Computed values

C [Fd-3m], Mo on C's site, charge -1, spin 1/2, about D2d symmetry, nucleus: Mo with 12 C at 1.86 to 2.59 Å, part of the defect and with the most spin by hybrid DFT (HSE06) (remark: transition-metal guests' couplings missed their lab check; the orbital term is left out, and may be large) → isotropic hyperfine coupling constant a<sub>iso</sub> of ⁹⁵Mo 47.0 MHz, anisotropic ⁹⁵Mo hyperfine constant b (A∥ = a + 2b) -23.4 MHz
zinc oxide (ZnO), substitutional Mo on the Zn site (MoZn), charge +3, spin 1/2, about Cs symmetry, nucleus: Mo with 5 O at 1.79 to 2.16 Å, part of the defect and with the most spin by DD-PBE0 on HSE06 geometries (remark: transition-metal guests' couplings missed their lab check; the orbital term is left out, and may be large) → isotropic hyperfine coupling constant a<sub>iso</sub> of ⁹⁵Mo 92.9 MHz, anisotropic ⁹⁵Mo hyperfine constant b (A∥ = a + 2b) 34.6 MHz